Computed values

Compound  Symmetry  Method  Shortest H nearest-neighbour distance [angstrom]  Longest H bond length in the first coordination shell [angstrom]
C7H4Br2O  P21/m  HSE06+D3  1.084  1.084